Simulation summary

- LiO (P$\bar{6}$2m), nitrogen incorporated on the oxygen sublattice (site 2 of 2), on 1 of 18 sublattice sites: MS2 (remark: doubtful: it includes the strain energy of another functional's geometry) substitutional energy 3.77 eV
- MoSTe (P$\bar{3}$m1), free-standing 2D crystal, 2L: HSE06 E$_{vac}$ − E$_{VBM}$ 6.27 eV